DFT results

clean Al(111) surface after addition of 3.6 Cl/nm², recoil ejection of AlCl from the surface, kick along the outward normal to the group fragment of 1 Al and 1 Cl as a whole with ligands that it shared with its neighbours, which has 8 Al-Al and 1 Cl-Al bonds to the surface and whose Al lies 3.55 Å below the highest atom, 0.83 nm² cell at 0 K | r2SCAN meta-GGA | mean length of the Al-Al bonds anchoring it to the surface, before the kick: 2.88 angstrom | chlorine–aluminum bond length to the surface before the kick: 2.28 angstrom | Al-Cl bond distance internal to the group, pre-kick: 2.51 angstrom | net charge of the group from Bader analysis before the impulse: -0.50 e | q_Bader of the kicked Al (before the kick): 0.37 e | mean Bader charge ⟨q_Al⟩ of its bonding partners before the recoil: 0.18 e